{"compound": "InGa3Te3Se", "space_group": "P3m1", "system": "+0.75% biaxial strain in the (0001) plane", "method": "HSE06+D3", "cell volume per atom [A^3/atom]": 31.1}
{"compound": "PbZn₅S₄Te₂", "space_group": "Cm", "method": "HSE06", "cell volume per atom [A^3/atom]": 24.9}